Calculations on intermetallic Nb2MoIr3Co6 (space group Pmmm) (+1.2% (001) biaxial strain) with r²SCAN yield a calculated band gap of 0.00 eV.

Calculations on ZrTiNi2Si2 (space group P-4m2) (on the lattice of ZrTiPt2Si2) with SevenNet-l3i5 (machine-learned potential) yield a modulus of rigidity (Hill average) of 35.25 GPa, a VRH-averaged elastic modulus E of 90.20 GPa, a c11 of 120.4 GPa, a c12 of 45.64 GPa, a c13 of 43.47 GPa and a c33 of 108.7 GPa.

With PET-OMat-S (machine-learned potential), we obtain for the indium aluminum phosphide In3AlP4 (space group Cmmm) a V/N of 19.9 A^3/atom.

With SevenNet-l3i5 (machine-learned potential), we obtain for intermetallic Ti5Fe (space group C2/m) a minimum optical phonon frequency ω_min at the Γ point (imaginary modes negative) of 87.44 cm^-1.